Simulation summary

The (10-10) surface of Ti5Si3B [P63/mcm] (ending in Si over Ti) was studied in DFT-r2SCAN, where its outer atoms move out from slab middle (Si) equals -0.05 Å.
The (001) surface of YWN3 (yttrium tungsten nitride) [C2/c] (top layer N, then 2 N) was studied in DFT-r2SCAN, where its outer atoms move out from slab middle (N) equals -0.49 Å.
The (12-1) surface of Mn2O(BO3) [P21/c] (top layer O, then O, O and 2 O) was studied in r²SCAN+U, where its outer atoms move out from slab middle (O) equals -0.44 Å.
The (001) surface of La-Ir-Ga compound LaIr2Ga2 [I4/mmm] (top layer a half-occupied layer of La, then Ga) was studied in DFT-r2SCAN, where its outer atoms move out from slab middle (La) equals -0.48 Å.
The (101) surface of Ca-Zn-Al compound CaZn2Al2 [I4/mmm] (top layer a half-occupied layer of Ca, then Al) was studied in DFT-r2SCAN, where its outer atoms move out from slab middle (Ca) equals -0.22 Å.
Within r²SCAN+U, the (20-1) surface of LiCeP4O12 [C2/c] (ending in O over O and P) is found to have an outer atoms move out from slab middle (O) of -0.12 Å.
Within DFT-r2SCAN, the (11-2) surface of Ba2Cd(BO3)2 [C2/m] (ending in O over O and Ba) is found to have an outer atoms move out from slab middle (O) of -0.45 Å.